Calculated properties

With r2SCAN meta-GGA, we obtain for Sn at the Σ5 (001) twist grain boundary in bcc Mo (substituting for Mo 1.7 Å from the boundary plane, one solute atom per 0.99 nm²) (remark: this method missed its lab check) a segregation energy from substitutional solution in bulk molybdenum (negative when the solute is bound) of -0.58 eV.